Simulation summary

[GGA-PBEsol] tetragonal Cs2AsBr5 (I4mm, #107), Va_Br (q = 0) defect (site 1 of 2), 32 atoms/cell: theoretical widest gap near the Fermi level = 0.943 eV, theoretical gap between filled and empty levels = 0.943 eV
[r²SCAN] tetragonal Mo3Nb2Hf (P4/mmm, #123), Ta_Nb defect, 1 in every 8 substituted: lattice constant a = 3.236 Å, lattice constant c = 9.823 Å, mean distance from the doped site to its 8 nearest neighbours = 2.786 Å, change in volume per atom = -0.007 %